Co3O5(OH) (space group No. 31) by DFT-r2SCAN -> theoretical band gap 0.00 eV
LuCuTe2 (space group No. 11) by DFT-HSE06 -> theoretical band gap 1.26 eV
Ba5PHF8 (space group No. 99) by r2SCAN+rVV10 -> theoretical band gap 2.12 eV
Re2OsAl4Si2 (space group No. 123) by DFT-r2SCAN -> theoretical band gap 0.17 eV
RbTaS3 (space group No. 194) by HSEsol -> theoretical band gap 0.00 eV
LaPd2In (space group No. 194) by DFT-r2SCAN -> theoretical band gap 0.00 eV
MnSO4 (manganese(II) sulfate) (space group No. 31) by DFT-HSE06 -> theoretical band gap 6.17 eV
Ag2PtCl6 (silver hexachloroplatinate) (space group No. 148) by optB86b-vdW -> theoretical band gap 1.44 eV
LiNbO3-type ZnGeO3 (space group R3c) by DFT-HSE06 -> theoretical band gap 3.72 eV
Ba4CaO5 (space group R-3m) by DFT-HSE06 -> theoretical band gap 3.41 eV
LiSr2Cd (space group Fm-3m) by DFT-r2SCAN -> theoretical band gap 0.00 eV
KZnAs (space group No. 187) by an optimally tuned hybrid with spin-orbit coupling -> theoretical band gap 1.23 eV
AsTeI (space group No. 156) by DFT-HSE06 -> theoretical band gap 1.44 eV
Rb3Sb2Br9 (space group P-3m1) by r2SCAN+rVV10 -> theoretical band gap 1.97 eV; vs observed: optical gap 2.48 eV
Cu3Hg2S2Cl3 (space group No. 12) by DFT-HSE06 -> theoretical band gap 1.83 eV
KIF6 (potassium hexafluoroiodate) (space group No. 216) by PBE0 -> theoretical band gap 6.03 eV